DFT results

HSE06 on r²SCAN geometries predicts that an O atom (bonded to 3 In and 1 Zn; to 3 In without the defect; 3.01 Å from the defect) at interstitial H (charge -1; as H on metal; nearest metals Zn at 1.7 Å, In at 1.9 Å, Ga at 3.1 Å, Ga at 3.4 Å and Zn at 3.4 Å) in low-density a-InGaZnO₄ model with ρ = 5.53 g·cm⁻³ (remark: such values missed their lab check; a learned potential made the glass; usually not the lowest form at this charge; the sign means little, as η is near 1) has a quadrupole coupling C_Q of ¹⁷O of 1.33 MHz.
r²SCAN+rVV10 gives the reaction N-H* + Hf(NMe2)4 → N-Hf(NMe2)3* + HNMe2 (Hf(NMe2)4 = tetrakis(dimethylamido)hafnium) at a full inhibitor layer of butylamine (bound by BuNH2 → C4H11N*; 1.7 per nm²), less one molecule per cell, on amorphous Si₃N₄ with surface densities of 4.3 NH₂ and 4.3 NH per nm² (1.16 nm² surface unit cell) (remark: not checked against measurements; its edge-sharing tetrahedra may be unusually reactive; one patch of a glass that a learned potential made; the slab has a lower form) a transition-state energy (relative to the separated reactants) of -1.14 eV, an activation barrier (from the adsorbed state) of 0.39 eV, a shift of the transition-state energy by the inhibitor (inhibited less uninhibited surface, each at its best site) of -0.23 eV, a reaction energy (from the separated reactants to the adsorbed products) of -1.17 eV and a reaction energy (from the separated reactants to the separated products) of -1.33 eV.
rev-vdW-DF2 predicts that the reaction cyclo[CH2CH2CH2CH2CH2]* → cyclo[CH2CH2CH2CH2CH]* + H* on Si-terminated tetragonal MoSi2(112) has a C-H distance in the transition state (breaking bond) of 1.47 Å, a magnitude of the transition state's imaginary frequency (rigid slab) of 1319 cm-1, a net Bader charge on the adsorbate in the transition state of -0.40 e and a zero-point correction to the forward barrier of -0.15 eV.
r²SCAN+rVV10 gives layered h-Al₀.₆₇Sc₀.₃₃N (constrained flat) doped with 4.17 cat.% Mg and with O on 4.17% of the anion sites (zero pressure, one Al₃₀Sc₁₆Mg₂N₄₆O₂ SQS) (remark: not checked against measurements) a lattice constant a of 3.432 Å and a lattice constant c of 4.302 Å.
RPBE//rev-vdW-DF2 gives the Langmuir–Hinshelwood reaction between MoO₂(NH₂)Cl₂* and H* giving MoO₂(NH₂)Cl* and HCl* on Mo/N-terminated beta-Mo₂N(001) (remark: close to its periodic image, so may depend on the cell's size; only an estimate, as no saddle converged) an activation barrier from the separately adsorbed reactants of 1.80 eV.
RPBE on r²SCAN+rVV10 geometries predicts that a single Na adatom on freestanding graphene with a divacancy passivated by 4 H atoms, one per edge atom (remark: the same calculation in r2SCAN+rVV10 missed its lab check) has a binding energy (at its deepest site, against the free atom, positive if bound) of 0.52 eV, an energy relative to the free atom (at the transition state for passing through) of 1.28 eV, an energy relative to an adatom on the pristine sheet (at its deepest site) of -0.08 eV and an energy relative to an adatom on the pristine sheet (at the transition state for passing through) of 1.72 eV.
r²SCAN+rVV10 gives polar orthorhombic (Pca21) ZrO2 with Gd on 12.5% of the cation sites, Si on 6.25% of the cation sites and compensating vacancies on 3.12% of the O sites (stress-free, one quasi-random Zr26Gd4Si2O62 cell) (remark: the polar phase is strongly distorted) a mean Bader charge of Gd of 2.22 e, a mean Bader charge of Zr of 2.68 e, a mean Bader charge of Si of 3.29 e and a mean Bader charge of O of -1.37 e.
DD-r²SCAN predicts that a W_Si center in 3C-SiC in F4̄3m (most stable geometry for each charge state) (remark: not checked against measurements) has a relaxation volume (charge +2, Fermi level at the valence band top) of 5.5 Å³, a relaxation volume (charge +2, Fermi level at the conduction band bottom) of 4.9 Å³, a slope of the formation energy with tensile biaxial strain in the (001) plane (charge +2, Fermi level at the valence band top) of -109 meV/% and a slope of the formation energy with tensile strain under uniaxial stress along [110] (charge +2, Fermi level at the valence band top) of -58 meV/%.
PBE0-D3(BJ)//ωB97X-D3(BJ) predicts that the unimolecular decomposition of BHBr(g) to BH(g) and Br(g) (remark: not checked against measurements) has a bond dissociation energy at 0 K of 4.00 eV.
rev-vdW-DF2 gives the reaction dmbd* + O* → CH3C(CH)C(CH2)CH3* + OH* on Ru(10-11) (dmbd: 2,3-dimethylbutadiene) (remark: not checked against measurements) a reaction energy (each species adsorbed separately) of 0.15 eV.
RPBE//rev-vdW-DF2 gives the surface reaction TaI₅* + Al* → TaI₄* + AlI* on the Al-terminated Al₃Ta(110) surface (remark: this method puts whole depositions too far uphill; the surface itself rearranges) a reaction energy (each species adsorbed separately) of -0.95 eV.
r²SCAN-D4/SMD//B3LYP-D4 with no outer waters gives the substitution equilibrium [Sn(OH)₆]²⁻ + C₃H₄O₄ ⇄ [Sn(C₃H₂O₄)(OH)₄]²⁻ + 2 H₂O in aqueous medium (ligand, in any protonation state: malonate) (remark: not checked against measurements, and ωB97M-V/SMD's mean absolute error on binding constants is 8.1 log units) a log10 of the equilibrium constant at 25 °C of 17.0.
r²SCAN with HSE06 band edges gives a Mn_Al center in wurtzite AlN in P6₃mc (remark: this method missed its lab check on levels) a zero phonon line (electron capture at charge 0) of 2.91 eV, a relaxation energy (electron capture at charge 0) of 0.78 eV, a mean phonon energy (electron capture at charge 0) of 86 meV, a lower bound on the Huang Rhys factor (electron capture at charge 0) of 9.0, a classical barrier to nonradiative capture (electron capture at charge 0) of 1.46 eV and an emission width at 300 K (electron capture at charge 0) of 0.63 eV.
optB88-vdW//rev-vdW-DF2 gives adsorbed SiCl₃N(CH₃)₂ on Si-terminated NiSi₂(111) (remark: the same calculation in rev-vdW-DF2 missed its lab check) an adsorption energy (negative if bound) of -0.75 eV and a formation energy (against CH4(g), NH3(g), SiH4(g), HCl(g) and H2(g)) of -1.97 eV.
LAK + Boltzmann transport with a constant mean free path predicts that OsHfSi in Ima2 (DFT-r2SCAN optimised structure, c0 < a0 < b0) (remark: the same calculation in r2SCAN missed its lab check; so anisotropic that a polycrystal's value can lie far from the mean) has an apparent carrier density from the size of the mean Hall coefficient at 295 K of 1.20 ×10²² cm⁻³ and a Hall mobility at 295 K per nm of mean free path of 1.52 cm²/(V s).
r²SCAN+rVV10 gives a periodic stack of TiO₂ and SiO₂ (100) layers sharing one rutile lattice (2 and 2 cation planes in turn, stress-free, space group Pmn21) (remark: not checked against measurements) a mean bond length of Ti of 1.927 Å, a shortest bond of Ti of 1.877 Å, an effective coordination number of Ti of 5.8, a largest displacement of Ti from its ideal site of 0.13 Å, a mean bond length of Si of 1.804 Å and a shortest bond of Si of 1.775 Å.
r²SCAN gives an O atom (bonded to 2 Ga and 1 Zn; 3.37 Å from the defect) at interstitial H (charge +1; as a hydroxyl; nearest metals Ga at 2.5 Å, Ga at 2.5 Å, In at 2.6 Å, Ga at 2.9 Å and Ga at 3.3 Å) in amorphous 1:2:1 indium-gallium-zinc oxide (remark: such values missed their lab check; a learned potential made the glass) a quadrupole coupling C_Q of ¹⁷O of -3.85 MHz and a field-gradient asymmetry η of 0.49.
r²SCAN+rVV10//rev-vdW-DF2 predicts that CH₃NC(CH₃)NCH₂(ads) on CoAl(110) with Al/Co termination (remark: the same calculation in rev-vdW-DF2 missed its lab check; the slab's lower magnetic state isn't used) has an adsorption energy (negative if bound) of -3.37 eV and a formation energy (against CH4(g), NH3(g) and H2(g)) of 3.55 eV.
RPBE//rev-vdW-DF2 predicts that CH₃C* → CH₃* + C* on Si-terminated IrSi(011) (b < a < c setting) has an activation barrier from the adsorbed reactant of 2.15 eV.
ωB97M-V//r²SCAN+rVV10 gives the reaction O-H* + Ru(EtCp)(dmpd) → O-Ru(EtCp)* + Hdmpd (Ru(EtCp)(dmpd) = (2,4-dimethylpentadienyl)(ethylcyclopentadienyl)ruthenium) at a full inhibitor layer of bis(dimethylamino)dimethylsilane (bound by SiMe2(NMe2)2 + H* → SiC4H12N* + C2H7N; 2.1 per nm²) on non-crystalline SiO₂ with 4.1 surface OH groups per square nanometer (1.45 nm² surface unit cell) (remark: not checked against measurements; one patch of a glass that a learned potential made; the slab has a lower form) a transition-state energy (relative to the separated reactants) of 0.37 eV, an activation barrier (from the adsorbed state) of 1.30 eV, a shift of the transition-state energy by the inhibitor (inhibited less uninhibited surface, each at its best site) of 0.83 eV, a reaction energy (from the separated reactants to the adsorbed products) of -0.06 eV and a reaction energy (from the separated reactants to the separated products) of 1.54 eV.
PW6B95-D3(BJ)//ωB97X-D3(BJ) predicts that the gas-phase oxidative addition of HI to Ru(CO)₄ to form RuHI(CO)₄ (remark: the same calculation in ωB97M-V missed its lab check on transition metals' reaction enthalpies) has a reaction enthalpy at 298 K of -165.8 kJ/mol.
r²SCAN gives the Σ9 (114)[1-10] symmetric tilt grain boundary in bcc Mo a radius of the largest interstitial hole, to the nearest nucleus of 2.16 Å.
vdW-DF2 gives atomic oxygen on the bare RuO₂(110) surface (surface coverage 0.85 /nm²) (remark: may include a change of the slab's magnetic state) a shortest bond from adsorbate O to surface Ru of 1.73 Å.
ωB97M-V/C-PCM//B3LYP-D4 gives Al–O bond cleavage in Al(OH)F(H₂O)-OAl(OH)₂(H₂O) (a cluster model of Al₂O₃) by HF₂⁻ in aqueous solution (3 additional explicit water molecules, 1 M etchant, pathway in which the metal first binds the incoming group) (remark: this method missed its lab check; the metal has fewer neighbors than in many solids, so may react far more easily than its film; the metal may hold too few waters; ωB97M-V's barriers on metals are below measured ones; forms with a further bridge, which can be much lower, were left out) a Gibbs energy barrier at 25 °C (largest rise from the reactants or any minimum reached first) of 39.4 kJ/mol and a log10 of the Eyring rate per bond in s⁻¹ (25 °C, 1 mol/L of etchant) of 5.9.